First-principles data

bixbyite In2O3, Be atom occupying an In lattice site, C2-symmetric In site, charge +3, Be relaxed off the site by r2SCAN meta-GGA → on-site force constant of Be (softest direction) 10.3 eV/Å², on-site force constant of Be (intermediate direction) 14.4 eV/Å², on-site force constant of Be (stiffest direction) 18.0 eV/Å²